formula, symmetry, system, functional, remark, result
zinc-blende GaAs, F-43m, "Ir on Ga's site, net spin 2 μB at charge 0 and 3 μB at charge -1", DD-r²SCAN, the spin is unsure; such values missed their lab check, "E_em for electron capture at q = 0 (vertical, if radiative) 0.37 eV; vertical photoionization energy for electron emission from charge state -1 0.63 eV; vertical emission energy for radiative capture of a hole by the defect in charge state -1 0.71 eV; vertical optical transition energy for hole ionization at q = 0 0.98 eV"
m-HfO2, -, "Cu–Lu defect pair (Cu_i–Lu_Hf), charge -1, spin 1/2, about C1 symmetry, nucleus: Hf with 7 O at 2.08 to 2.30 Å and 1 Cu at 2.59 Å, 2.59 Å from the atom with the most spin", hybrid DFT (HSE06), "hardly checked against measurements for such a metal; this charge is never the stable one; the orbital term is left out, and may be large; the isotropic part lacks core polarization", A_iso(¹⁷⁷Hf) 32.2 MHz; ¹⁷⁷Hf dipolar HFC A_dip (A∥ = A_iso + 2A_dip) 8.56 MHz
isolated HCl molecule on free-standing 1L h-BN with an 16-atom pyrene-type pore whose 10 rim atoms are each bonded to one H, -, "relaxed defect not equivalent on both faces, the upper face chosen by convention", r²SCAN+rVV10, r2SCAN+rVV10 missed its lab check on the few such cases measured, "energy of the upper-side physisorbed state relative to the separated gas and sheet, negative if bound -0.257 eV"
an O vacancy with 2 N in place of 2 O beside it near the interface of amorphous SiO2 on amorphous InGaZnO4, -, 0.7 Å into the amorphous InGaZnO4 from interface 2, hybrid DFT (HSE06), one site in one model; shallow levels aren't counted; its depth differs with its charge, equilibrium trap charge state with E_F at E_v of a-InGaZnO4 2 e; thermodynamically stable charge state for E_F at the a-InGaZnO4 CBM 1 e
MoO2Cl2(g) + 10 SiHCl3(g) → MoSi2(s) + 8 SiCl4(g) + 3 H2(g) + 2 H2O(g), -, -, ωB97M(2) with measured sublimation enthalpies and rev-vdW-DF2's formation energy of the solid, the same calculation in ωB97M-V missed its lab check, enthalpy change of the reaction at 298 K -3.20 eV
"extra silver atom in a bond-switched, ordinary-density glassy SiO2 model", -, mean of per-cell minimum-energy sites, PBEsol on r²SCAN geometries, not checked against measurements; the glass is a bond-switching model; inside a band, (2+/+) double donor level above the valence band -0.81 eV
"In-Ga-Zn oxide (amorphous, 2:1:2 metal atomic ratio)", -, "H atom (neighbours Ga at 1.56 Å (which has 4 O), Ga at 1.86 Å (4 O); nearest O at 2.24 and 2.51 Å) at an O vacancy with one H 2.9 Å away (charge -1; as H on metal; the missing O was bonded to 2 Ga and 1 Zn; the metals nearest to the vacant site are In at 2.1 Å, In at 2.1 Å, Zn at 2.2 Å, Zn at 3.3 Å and Ga at 3.4 Å)", DFT (r2SCAN), "such values missed their lab check, which had only other elements; a learned potential made the glass; it may ionize in a larger cell; metals trap two of the electrons, and in HSE06 such forms are almost never as stable as charge +1; includes a lasting rearrangement of the glass", electric quadrupole coupling constant C_Q of the ²H nucleus 0.083 MHz; η_Q 0.24
magnesium zinc selenide (MgZn7Se8), F-43m, "Gd atom occupying a Zn lattice site (Gd_Zn), ordered alloy, Wyckoff 4b, NN: 4 Se, d_avg = 2.47 Å, Δμ_i = 0 vs. pure elements", r²SCAN with HSE06 band edges, the guest's 4f shell is frozen; not checked against measurements, formation energy with the Fermi level at midgap -1.97 eV; most stable charge state with the Fermi level at midgap 1 e
Pd, Fm-3m, "interstitial Br atom (Br_i), energetically favored site, bromine surrounded by 6 Pd, supplied by HBr decomposition giving off H2", PBEsol on rescaled r²SCAN geometries, "not checked against measurements; run without spin, though r2SCAN would give the crystal moments; the small cell strains the interstitial, raising its energy", heat of solution without zero-point correction 4.73 eV; E_sol incl. r2SCAN ZPE 4.74 eV
ZnTe (F-43m) with 6.25% of the Zn atoms replaced by In (1.1×10²¹ cm⁻³), -, "neutral dopants in a periodic supercell, lattice constants fixed at the undoped r2SCAN+rVV10 values, without SOC", HSE06 on r²SCAN geometries, not checked against measurements; its carriers are neither clearly free nor bound; the conduction band edge is ill-defined, doping-induced shift of the lowest sublevel of the split conduction band edge (majority spin) -0.696 eV; percentage spectral weight in the lowest-lying majority-spin level of the split conduction band bottom 37 %; change in energy on doping of the second-lowest component of the split majority-spin conduction band edge 0.150 eV; majority-spin weight of the second-lowest level split from the CBM 60 %
gaseous Nb(CH3O)3F2, -, -, ωB97X-D3(BJ), -, dipole moment 3.03 D
(100) HfF4 surface, -, "ligand transfer F* + Al(CH3)3 → CH3* + AlF(CH3)2, which hands CH3 to a top Hf atom (originally bonded to 6 F; already with 1 CH3 in place of as many F), A = 1.52 nm² per surface cell", r²SCAN+rVV10, not checked against measurements; the product has a lower form, reaction energy ΔE = E(separated products) − E(separated reactants) 0.79 eV; reaction energy of the product desorption step 2.19 eV
SiO2(101) (α-cristobalite) with 4.9 Si-H per nm², -, "C atom (in C5H9O2; bonded to H and 2 C) of reacted acetylacetone (enol) (turned into C5H9O2 (with H from the slab, on Si)), θ = 0.61 nm⁻²", r²SCAN on r²SCAN+rVV10 geometries, other products may be lower, "Q_Bader of C (ground state) 0.15 e; Bader charge on core-ionised C, counting the hole's positive charge -1.20 e; ΔN_Bader of the adsorbate (core-hole state minus ground state, overestimates charge transfer) 0.07"
ZrPtGa intermetallic, P-62m, -, TASK, not checked against measurements; the lattice has imaginary phonons at 295 K in one or more functionals, "A_FS (sum of spin-up and spin-down) 11.0 Å⁻²; average carrier speed at the Fermi level 6.42 ×10⁵ m/s; electronic density of states at the Fermi energy, N(E_F) 0.192 states/(eV atom)"
"In-Ga-Zn oxide (amorphous, 1:2:1 metal atomic ratio)", -, "In atom (bonded to 6 O at 2.09 to 2.52 Å), sample 8, generated by quenching, no defect introduced", LAK on r²SCAN geometries, "such values missed their lab check, which had only other elements; a learned potential made the glass", ¹¹⁵In quadrupolar coupling constant C_Q 202 MHz
iridium oxide (IrO2), P42/mnm, "rutile-type lattice, shear plane (001), shear direction [010], with relaxation of all other stresses", DFT (r2SCAN), "run without spin, though a magnetic state lies lower at the highest stress", elastic strain energy per atom at a shear strain of 21% 179.9 meV per atom; elastic strain energy per atom at a shear strain of 24.5% 246.8 meV per atom; elastic strain energy per atom at a shear strain of 28% 324.8 meV per atom; elastic strain energy per atom at a shear strain of 31.5% 412.7 meV per atom; elastic strain energy per atom at a shear strain of 35% 510.5 meV per atom; elastic strain energy per atom at a shear strain of 35.9% 536.8 meV per atom